First-principles data

r2SCAN meta-GGA gives the (100) surface of U2Mo3Si4 (space group P21/c) (ending in Si over U) a work function φ of 3.84 eV.
r2SCAN meta-GGA predicts that FeGaAl(010) surface (space group Pmmm, no. 47) (terminated by Ga over FeAl) has a work function φ of 4.74 eV.
r2SCAN meta-GGA predicts that the (100) surface of Fe2CoGa (space group F-43m) (ending in FeCo over FeGa) has a work function φ of 3.82 eV.
r2SCAN meta-GGA predicts that TbRh2B2C(101) surface (space group I4/mmm, no. 139) (terminated by half a plane of Tb over Rh) has a work function φ of 3.22 eV.
r2SCAN meta-GGA predicts that the (100) surface of Fe3Co4Ga (space group P4/mmm) (ending in FeCo2Ga over Fe2Co2) has a work function φ of 4.63 eV.
r2SCAN meta-GGA gives ordered Sr0.5Ca0.5GaN(100) surface (space group P4mm, no. 99) (terminated by half a plane of CaGaN over SrGaN) a work function φ of 3.58 eV.
r2SCAN meta-GGA gives SRO(101) surface (space group I4/mcm, no. 140) (terminated by O over Ru) a work function φ of 5.23 eV. When SrRuO3 (Pnma) is measured, the work function is 4.95 eV.
r2SCAN meta-GGA predicts that V4Si2C(100) surface (space group Pbam, no. 55) (terminated by V over V and Si) has a work function φ of 4.24 eV.
r2SCAN meta-GGA gives TaNb2B4(011) surface (space group Immm, no. 71) (terminated by Nb over B) a work function φ of 3.54 eV.
r2SCAN meta-GGA gives the (110) surface of Cr2Al (space group I4/mmm) (ending in Cr2Al over Cr2Al) a work function φ of 4.79 eV.
r2SCAN meta-GGA predicts that Ca3Zn8(001) surface (space group Immm, no. 71) (terminated by Zn over Zn and Ca) has a work function φ of 3.85 eV.
r2SCAN meta-GGA gives ordered TiGe0.5Si1.5(001) surface (space group Pmmn, no. 59) (terminated by Ge over Ti) a work function φ of 4.16 eV.
r2SCAN meta-GGA gives Mo2MnB2(110) surface (space group P4/mbm, no. 127) (terminated by half a plane of B over Mo) a work function φ of 4.66 eV.
r2SCAN meta-GGA predicts that perovskite MgNi3C(100) surface (terminated by MgNi over Ni2C) has a work function φ of 4.15 eV.
r2SCAN+rVV10 gives Yb2GeSe4(100) surface (space group P21/m, no. 11) (terminated by Ge (out of YbGe) over 2 Se, Yb (out of YbGe) and Yb) a work function φ of 4.95 eV.
r2SCAN+rVV10 gives the (100) surface of YSc2Te4 (space group C2/m) (ending in half a plane of Y over Te) a work function φ of 2.55 eV.
r2SCAN meta-GGA gives Mn6Ge2B(0001) surface (space group P-62m, no. 189) (terminated by Mn3B over Mn3Ge2) a work function φ of 3.31 eV.
r2SCAN+rVV10 predicts that Ba2Pt(10-110) surface (space group R-3m, no. 166) (terminated by Ba over Pt) has a work function φ of 2.37 eV.
r2SCAN+rVV10 gives Ag2MnAlSe4(001) surface (space group I-4, no. 82) (terminated by Mn (out of AgMn) over 2 Se) a work function φ of 5.98 eV.
r2SCAN meta-GGA gives TiTa3B4(100) surface (space group Pmm2, no. 25) (terminated by TiTaB2 over Ta2B2) a work function φ of 3.62 eV.
r2SCAN meta-GGA predicts that titanium arsenide(10-10) surface (space group P63/mmc, no. 194) (terminated by As (out of Ti2As) over 2 Ti (out of Ti2As) and 2 As) has a work function φ of 4.38 eV.
r2SCAN meta-GGA predicts that Ti5NbPt2(001) surface (space group P-4m2, no. 115) (terminated by Ti2Pt over Ti) has a work function φ of 4.22 eV.
r2SCAN meta-GGA predicts that the (001) surface of Zr8O3N (space group C2/m) (ending in half a plane of O over 2 Zr) has a work function φ of 3.80 eV.
r2SCAN meta-GGA predicts that LaTi2Al20(100) surface (space group Fd-3m, no. 227) (terminated by La (out of LaAl4) over 4 Al) has a work function φ of 3.51 eV.
r2SCAN meta-GGA predicts that Ti4N3(110) surface (space group Cmmm, no. 65) (terminated by N over 2 Ti) has a work function φ of 5.26 eV.
r2SCAN meta-GGA gives the (100) surface of Ni3Pt (space group P4/mmm) (ending in NiPt over 2 Ni) a work function φ of 4.54 eV.
r2SCAN meta-GGA predicts that the (001) surface of La5Co2 (space group C2/c) (ending in La over La and Co) has a work function φ of 2.75 eV.
r2SCAN meta-GGA predicts that the (010) surface of Y3Ru (space group Pnma) (ending in Y over YRu) has a work function φ of 2.72 eV.
r2SCAN meta-GGA gives ThCr2Si2-type SrPd2Sb2(103) surface (terminated by Pd over Sb) a work function φ of 3.88 eV.
r2SCAN meta-GGA gives Rh6GaAl5(001) surface (space group Cmmm, no. 65) (terminated by half a plane of GaAl2 over 3 Rh) a work function φ of 4.32 eV.
r2SCAN meta-GGA predicts that LuCo3B2(11-20) surface (space group P6/mmm, no. 191) (terminated by LuCoB2 over 2 Co) has a work function φ of 3.41 eV.
r2SCAN meta-GGA gives MgNb2O4(010) surface (space group Pbcm, no. 57) (terminated by half a plane of Mg over 2 O) a work function φ of 3.02 eV.